Task: estimate the HSE06 on r2SCAN geometries result for an H atom (neighbours Ga at 1.61 Å (which has 3 O); nearest O at 2.71 and 2.76 Å) at an O vacancy holding one H (charge -1; as H on metal; the missing O was bonded to 3 Ga; nearest metals Ga at 1.9 Å, Ga at 2.1 Å, Ga at 2.4 Å, Ga at 2.7 Å and Ga at 3.4 Å) in amorphous In-Ga-O with In:Ga = 1:2 (remark: such values missed their lab check, which had only other elements; a learned potential made the glass; it may ionize in a larger cell; metals trap two of the electrons, and in HSE06 such forms are almost never as stable as charge +1).
Answer: ²H NMR quadrupolar coupling parameter C_Q 0.065 MHz and EFG asymmetry parameter η 0.14

Q: What does r2SCAN give for an H atom (neighbours Ga at 1.60 Å (which has 4 O), Zn at 1.79 Å (3 O); nearest O at 2.38 and 2.43 Å) at an O vacancy holding two H (charge 0; as two H on metals; the missing O was bonded to 2 Ga and 2 Zn; nearest metals Zn at 1.7 Å, Ga at 2.0 Å, Ga at 2.2 Å, Zn at 2.4 Å and Zn at 3.5 Å) in amorphous Ga-Zn oxide (Ga:Zn = 2:1) (remark: such values missed their lab check, which had only other elements; a learned potential made the glass)?
A: The ²H NMR quadrupolar coupling parameter C_Q is 0.090 MHz and the EFG asymmetry parameter η is 0.03.

Task: estimate the HSE06 on r2SCAN geometries result for an H atom (of a hydroxyl; nearest O at 0.973 and 2.24 Å; its O has Ga at 1.90 Å (which has 4 O), In at 2.27 Å (6 O), In at 2.60 Å (6 O)) at interstitial H (charge -1; as a hydroxyl; nearest metals Ga at 2.5 Å, In at 2.7 Å, In at 3.0 Å, Ga at 3.1 Å and Zn at 3.1 Å) in amorphous InGaZnO_x (In/Ga/Zn molar ratio 1/2/1) (remark: such values missed their lab check, which had only other elements; a learned potential made the glass; it may ionize in a larger cell; metals trap two of the electrons, and in HSE06 such forms are almost never as stable as charge +1).
Answer: ²H NMR quadrupolar coupling parameter C_Q 0.276 MHz and EFG asymmetry parameter η 0.06

Q: What does LAK on r2SCAN geometries give for an H atom (neighbours Ga at 1.53 Å (which has 3 O); nearest O at 2.54 and 2.67 Å) at an O vacancy with two H 2.1 and 4.1 Å away (charge +2; as one H on metal and a hydroxyl; the missing O was bonded to 1 In and 2 Ga; the metals nearest to the vacant site are Ga at 2.4 Å, In at 2.5 Å, Ga at 2.6 Å, In at 3.2 Å and In at 3.3 Å) in amorphous InGaZnO_x (In/Ga/Zn molar ratio 3/2/1) (remark: such values missed their lab check, which had only other elements; a learned potential made the glass)?
A: The ²H NMR quadrupolar coupling parameter C_Q is 0.094 MHz and the EFG asymmetry parameter η is 0.02.

Task: estimate the LAK on r2SCAN geometries result for an H atom (of a hydroxyl; nearest O at 0.975 and 2.21 Å; its O has Zn at 2.02 Å (which has 4 O), Zn at 2.06 Å (5 O), Zn at 2.06 Å (4 O)) at interstitial H (charge +1; as a hydroxyl; nearest metals Zn at 2.4 Å, Zn at 2.4 Å, Zn at 2.5 Å, Zn at 2.6 Å and Zn at 2.8 Å) in amorphous Ga-Zn-O with Ga:Zn = 1:5 (remark: such values missed their lab check, which had only other elements; a learned potential made the glass; includes a lasting rearrangement of the glass).
Answer: ²H NMR quadrupolar coupling parameter C_Q 0.272 MHz and EFG asymmetry parameter η 0.02

Q: What does r2SCAN give for an H atom (neighbours Ga at 1.64 Å (which has 4 O), In at 2.21 Å (4 O); nearest O at 2.40 and 2.51 Å) at interstitial H (charge -1; as H on metal; nearest metals Ga at 1.6 Å, In at 2.2 Å, Zn at 2.6 Å, Zn at 2.7 Å and Ga at 3.6 Å) in amorphous InGaZnO_x (In/Ga/Zn molar ratio 1/1/2) (remark: such values missed their lab check, which had only other elements; a learned potential made the glass; usually not the lowest form at this charge; includes a lasting rearrangement of the glass)?
A: The ²H NMR quadrupolar coupling parameter C_Q is 0.051 MHz and the EFG asymmetry parameter η is 0.40.

Task: estimate the LAK on r2SCAN geometries result for an H atom (of a hydroxyl; nearest O at 0.968 and 2.17 Å; its O has Zn at 2.10 Å (which has 5 O), In at 2.21 Å (4 O), In at 2.30 Å (6 O)) at interstitial H (charge -1; as a hydroxyl; nearest metals Zn at 2.4 Å, Zn at 2.7 Å, In at 2.7 Å, In at 2.9 Å and In at 2.9 Å) in amorphous InGaZnO_x (In/Ga/Zn molar ratio 3/1/1) (remark: such values missed their lab check, which had only other elements; a learned potential made the glass; metals trap two of the electrons, and in HSE06 such forms are almost never as stable as charge +1; includes a lasting rearrangement of the glass).
Answer: ²H NMR quadrupolar coupling parameter C_Q 0.291 MHz and EFG asymmetry parameter η 0.01

Task: estimate the r2SCAN result for an H atom (neighbours Zn at 1.64 Å (which has 3 O), Zn at 1.78 Å (5 O); nearest O at 2.54 and 2.69 Å) at interstitial H (charge -1; as H on metal; nearest metals Zn at 1.6 Å, Zn at 1.8 Å, Zn at 2.7 Å, Zn at 3.0 Å and Ga at 3.1 Å) in amorphous InGaZnO_x (In/Ga/Zn molar ratio 1/1/4) (remark: such values missed their lab check, which had only other elements; a learned potential made the glass; usually not the lowest form at this charge).
Answer: ²H NMR quadrupolar coupling parameter C_Q 0.051 MHz and EFG asymmetry parameter η 0.62

Q: What does r2SCAN give for an H atom (of a hydroxyl; nearest O at 0.983 and 1.65 Å; its O has Zn at 2.05 Å (which has 4 O), In at 2.13 Å (6 O), In at 2.26 Å (5 O)) at interstitial H (charge -1; as a hydroxyl; nearest metals In at 2.4 Å, In at 2.5 Å, Zn at 2.6 Å, In at 2.7 Å and In at 2.8 Å) in amorphous In-Zn-O with In:Zn = 2:1 (remark: such values missed their lab check, which had only other elements; a learned potential made the glass; it may ionize in a larger cell; metals trap two of the electrons, and in HSE06 such forms are almost never as stable as charge +1; includes a lasting rearrangement of the glass)?
A: The ²H NMR quadrupolar coupling parameter C_Q is 0.224 MHz and the EFG asymmetry parameter η is 0.10.

Task: estimate the HSE06 on r2SCAN geometries result for an H atom (of a hydroxyl; nearest O at 0.976 and 2.65 Å; its O has Ga at 2.01 Å (which has 5 O), Zn at 2.02 Å (5 O), Ga at 2.21 Å (5 O); H at 1.83 Å) at two interstitial H from a split H2 (charge 0; as one H on metal and a hydroxyl; the metals nearest to either H are Zn at 1.6 Å, Ga at 2.4 Å, Zn at 2.5 Å, Ga at 2.6 Å and Zn at 2.7 Å) in a-InGaZnO$_{4}$ at a low density of 5.53 g/cm³ (remark: such values missed their lab check, which had only other elements; a learned potential made the glass).
Answer: ²H NMR quadrupolar coupling parameter C_Q 0.269 MHz and EFG asymmetry parameter η 0.02

Q: What does LAK on r2SCAN geometries give for an H atom (of a hydroxyl; nearest O at 0.969 and 2.12 Å; its O has Ga at 1.89 Å (which has 4 O), Zn at 2.03 Å (4 O)) at interstitial H (charge -1; as a hydroxyl; nearest metals Ga at 2.5 Å, Zn at 2.6 Å, Ga at 2.7 Å, Zn at 2.7 Å and Zn at 2.7 Å) in amorphous Ga-Zn-O with Ga:Zn = 1:2 (remark: such values missed their lab check, which had only other elements; a learned potential made the glass; metals trap two of the electrons, and in HSE06 such forms are almost never as stable as charge +1)?
A: The ²H NMR quadrupolar coupling parameter C_Q is 0.282 MHz and the EFG asymmetry parameter η is 0.07.

Q: What does HSE06 on r2SCAN geometries give for an H atom (of a hydroxyl; nearest O at 1.048 and 1.36 Å; its O has Zn at 1.97 Å (which has 3 O), In at 2.13 Å (6 O), In at 2.36 Å (6 O)) at interstitial H (charge -1; as a hydroxyl; nearest metals Zn at 2.4 Å, In at 2.6 Å, In at 2.6 Å, In at 2.7 Å and In at 2.9 Å) in amorphous In-Zn-O with In:Zn = 5:1 (remark: such values missed their lab check, which had only other elements; a learned potential made the glass; metals trap two of the electrons, and in HSE06 such forms are almost never as stable as charge +1; includes a lasting rearrangement of the glass)?
A: The ²H NMR quadrupolar coupling parameter C_Q is 0.103 MHz and the EFG asymmetry parameter η is 0.14.